Computed values

formula & space group & case & functional & remark & result \\
\hline
Sr-doped rock-salt MgO (2 Sr replacing Mg in 16 formula units) & - & one quasi-random cell, stress-free, space group Fmmm & DFT-PBEsol & not checked against measurements & lowest zone-center optical phonon frequency of the 32-atom cell without LO-TO splitting 138 cm⁻¹; highest Γ-point optical phonon frequency (32-atom cell, without LO-TO splitting) 622 cm⁻¹ \\
gaseous CoMe & - & name: methylcobalt & binary-encounter-Bethe (BEB) theory on Hartree-Fock orbitals with an ωB97M-V threshold & not checked against measurements; Hartree-Fock's electronic state may differ from DFT's & maximum total electron-impact ionization cross section 6.40 Å²; energy of the electron-impact ionisation cross-section maximum 70 eV \\
alpha-quartz SiO$_{2}$ & - & F$_{O}$, net spin 0 μB at charge +1 and 1 μB at charge 0 & DFT-HSE06 & one charge is never the lowest (negative U); one vibration describes it poorly; from an extrapolated curve; such values missed their lab check & Huang–Rhys factor in charge state 0, starting from the geometry of charge state +1 82 \\
As-doped 4H-SiC (P6₃mc, 0.781% of C sites substituted, 3.8×10²⁰ cm⁻³) & - & periodic array of neutral dopants, site beside 4 Si (hexagonal), at the undoped r2SCAN lattice, site symmetry 3m, no spin-orbit coupling & LAK on r2SCAN geometries & the same calculation in HSE06 missed its lab check; another form is close in energy, and other methods may prefer it & theoretical doping-induced band gap change between the host-like band edges -0.080 eV \\
bixbyite In$_{2}$O$_{3}$ & Ia$\bar{3}$, no. 206 & Cu$_{In}$, charge -1, spin 1/2, on the In site with 6 O at a mean 2.19 Å, about C2 symmetry, nucleus: In with 6 O at 2.13 to 2.27 Å, 3.41 Å from the atom with the most spin, mean of 2 alike & DFT-HSE06 & the isotropic part lacks core polarization & Fermi contact hyperfine parameter a of ¹¹⁵In -10.3 MHz; axial hyperfine parameter b for indium-115 (with A∥ = a + 2b) 0.26 MHz \\
Ti_Mo-V_S defect pair in a free-standing 2H-MoS$_{2}$ monolayer & - & - & DFT-HSE06 & not checked against measurements & formation energy when neutral (from hcp Ti, bcc Mo and α-S) 2.34 eV \\
tetragonal (P42/nmc) HfO2 with Ti on 3.12% of the cation sites & - & stress-free, one quasi-random Hf31TiO64 cell & DFT-r2SCAN & the same calculation in r2SCAN+rVV10 missed its lab check & total energy relative to the ferroelectric orthorhombic phase (Pca21) 72.9 meV per formula unit \\
rutile SnO$_{2}$ & P4$_{2}$/mnm, no. 136 & Co$_{Sn}$ & DD-RSH-CAM & the carriers may be the host's own; a charge may not be stable; a further charge may be stable; this method missed its lab check & max. stable charge state q 3 e \\